Computed values

When n-type carriers in HfS2 (P21/m, No. 11) is calculated with r2SCAN + SOC, the thermopower at 900 K for a doping level of 1e+18 cm⁻³ is -630 uV/K, the thermopower at 900 K for a doping level of 1e+19 cm⁻³ is -434 uV/K, the thermopower at 900 K for a doping level of 1e+20 cm⁻³ is -252 uV/K and the thermopower at 900 K for a doping level of 1e+21 cm⁻³ is -134 uV/K.

When Y4N2S3 (C2/m) is calculated with r2SCAN, the specific isochoric heat capacity cv at T = 298 K is 0.403 J g⁻¹ K⁻¹.